First-principles data

Crystal & Theory & Remark & Harmonic heat capacity (100 K) [J/(g K)] & Harmonic heat capacity (150 K) [J/(g K)] & Harmonic heat capacity (200 K) [J/(g K)] & Harmonic heat capacity (250 K) [J/(g K)] & Harmonic heat capacity (300 K) [J/(g K)] & Harmonic heat capacity (400 K) [J/(g K)] \\
\hline
amorphous Ti$_{0.54}$Nb$_{0.4}$Hf$_{0.06}$O$_{2.2}$ & r2SCAN+rVV10 & a learned potential made the glass & 0.204 & 0.321 & 0.414 & 0.485 & 0.537 & 0.605 \\